| Formula | Space group | Case | experiment | Theory | Remark | Result |
|---|---|---|---|---|---|---|
| rhombohedral MoNaO3 | R-3c | started as R3c | - | PBEsol | - | density of states within about 0.2 eV of the Fermi energy 0.216 states/eV per atom |
| corundum vanadium sesquioxide | - | -3% biaxial strain in the (10-10) plane | unstrained V2O3 (R-3c): ordered moment = 1.2 μB (for V) | r2SCAN | doubtful: the cells may be in different spin or electronic states, so their differences needn't come from the stated change | density of states within about 0.2 eV of the Fermi energy 0.420 states/eV per atom; DOS spin polarization near EF 60.88 %; largest atomic spin magnetic moment 1.860 Bohr magnetons |
| monoclinic PdPt3Ge2Si2 | Pm | +1.5% biaxial strain in the (010) plane, other dimensions held | - | revPBE | - | density of states within about 0.2 eV of the Fermi energy 0.278 states/eV per atom |
| monoclinic NiFe3B4 | Pm | +2.4% biaxial strain in the (010) plane | - | WC | - | density of states within about 0.2 eV of the Fermi energy 0.578 states/eV per atom; DOS spin polarization near EF -51.95 %; largest atomic spin magnetic moment 1.138 Bohr magnetons |